Calculated properties

[HSE06 hybrid DFT] monoclinic ZrO2 [P21/c], Hf on Zr's site next to Nb on Zr's site (remark: shallow levels aren't counted): highest stable q = 1 e, min. stable charge state = -1 e
[r2SCAN meta-GGA] La2YB10O19 [C2], (110) surface, ending in O over LaYBO2: work function = 2.2 eV
[HSE06 hybrid DFT] ordered BaZr0.5Ti0.5O3 [Fm-3m, no. 225], O vacancy (remark: further charges may be stable): double donor level (+1/+2) above Ev = 3.63 eV, double donor level (+1/+2) below Ec = 0.23 eV, donor level (0/+1) above Ev = 3.82 eV, donor ionization energy (0/+1) = 0.05 eV
[r2SCAN meta-GGA] B20 chromium monosilicide(110) surface, outermost layer half a layer of Si, subsurface CrSi: work function = 4.5 eV; vs observed: CrSi (P213): work function = 3.47 eV (298 K)
[r2SCAN meta-GGA] FeScSi(001) surface [Pnma, no. 62], outermost layer half a layer of Si, subsurface half a layer of Fe, half a layer of Fe, half a layer of Si and Sc: magnetization integrated within the sphere around each topmost Fe atom = 2.43 μ_B
[RPA+ on HSE06's orbitals] diamond-cubic silicon, Fe_i migration, net charge 0, unpaired electrons: 2: energy barrier for migration in three dimensions = 0.77 eV
[r2SCAN+rVV10 with HSE06 band edges] Cs2LiScCl6 [R-3m], Mg on Li's site (remark: further charges may be stable): donor level (0/+1) above Ev = 4.17 eV, donor ionization energy (0/+1) = 1.24 eV
[r2SCAN with HSE06 band edges] FePtSb2Ti2 [I-42d, no. 122], Pt vacancy (remark: further charges may be stable): transition level (-2/0) above Ev = 1.23 eV, transition level (-2/0) below Ec = 0.37 eV
[r2SCAN with HSE06 band edges] Ca4Nb2O9 [P21/c, no. 14], substitutional N on the O site, site 4e at 0.48 0.21 0.22 (remark: further charges may be stable): unpaired electron count at charge +3 = 0.00, unpaired electron count at charge +2 = 1, unpaired electron count at charge +1 = 0.00, unpaired electron count at charge -1 = 0.00
[r2SCAN meta-GGA] B1 yttrium phosphide(111) surface, outermost layer half a layer of Y, subsurface P: Δz of surface Y (positive away from the slab center) = -0.42 Å
[r2SCAN with HSE06 band edges] AlK2LiP2 [Ibam, no. 72], substitutional Mg on the Al site, in the growth that favours it most (remark: further charges may be stable): energy of formation for net charge 0 with the electron chemical potential at the VBM = 1.15 eV, energy of formation for net charge -1 with the electron chemical potential at the VBM = 1.16 eV
[r2SCAN meta-GGA] C15 ZrMo2 [Fd-3m], (111) surface, ending in half a plane of Mo over Zr: specific surface energy = 2.9 J m⁻²